Computed values

[DFT-LDA] Fe-Rh-Au-Ga compound FeRh4AuGa2 in P4/mmm, #123, +3% biaxial strain in (001), no Poisson relaxation: elastic strain energy = 32.45 meV/atom, mean in-plane stress σ_∥ (positive = tensile) = 11.87 GPa
[MACE-MPA-0 (machine-learned potential)] U-Hg compound UHg2 in P6/mmm, #191, biaxially strained by +2.4% in the (0001) plane: elastic strain energy = 12.39 meV/atom, mean in-plane stress σ_∥ (positive = tensile) = 3.352 GPa
[r2SCAN meta-GGA] calcium ruthenium copper silicide CaRuCuSi2 in I-4m2, #119, biaxially strained by -1% in the (001) plane (remark: doubtful): elastic strain energy = 1.959 meV/atom
[SevenNet-l3i5 (machine-learned potential)] B19 TiPd in Pmma, -3.6% uniaxial strain along [100]: elastic strain energy = 6.574 meV/atom, uniaxial stress (+ tensile, − compressive) = -3.603 GPa
[PET-OMAD-S (machine-learned potential)] chromium vanadium molybdenum nitride CrV2MoN4 in P-3m1, #164, biaxially strained by +2% in the (0001) plane: elastic strain energy = 14.14 meV/atom, mean in-plane stress σ_∥ (positive = tensile) = 12.71 GPa
[MACE-MPA-0 (machine-learned potential)] Rh-Co compound Rh5Co in P-3m1, #164, biaxially strained by -0.5% in the (0001) plane: elastic strain energy = 1.268 meV/atom, mean in-plane stress σ_∥ (positive = tensile) = -2.975 GPa
[rev-vdW-DF2] niobium tin rhenium selenide Nb2SnReSe8 in Cm, #8, uniaxially strained by +0.75% along [010]: elastic strain energy = 0.279 meV/atom, uniaxial stress (+ tensile, − compressive) = 0.719 GPa
[r2SCAN meta-GGA] magnesium scandium aluminum telluride MgScAlTe4 in I-4, #82, +1% [110] uniaxial strain, lateral dimensions fixed: elastic strain energy = 0.476 meV/atom, uniaxial stress (+ tensile, − compressive) = 0.466 GPa